Computed values

MoP in P-6m2, interstitial C, under 1 bar each of CH4 and H2, if no compound forms by r2SCAN+rVV10 on rescaled r2SCAN geometries (remark: not checked against measurements) → log10 of the solubility in C atoms per host atom (100 °C) -59.2, log10 of the solubility in C atoms per host atom (400 °C) -30.5, log10 of the solubility in C atoms per host atom (800 °C) -16.9